Calculated properties

Compound; Case; Theory; Remark; BE(Pt 4f7/2) relative to the Fermi edge with single-line experimental calibration [eV]; Pt 4f7/2 BE shift from the substrate signal [eV]
pristine platinum (111) substrate; "surface Pt atom (bonded to H and 9 Pt; 0.1 Å above the adsorbate-free surface's top heavy atom; one of 3 alike) beside the adsorbed product of the step OMe* → H2C=O* + H* (earlier: OMe is adsorbed alone), 0.94 nm⁻² coverage"; PBEsol ΔSCF on r²SCAN+rVV10 geometries; "the program warned about the relaxation's electronic state; the product may have lower forms"; 70.87; -0.19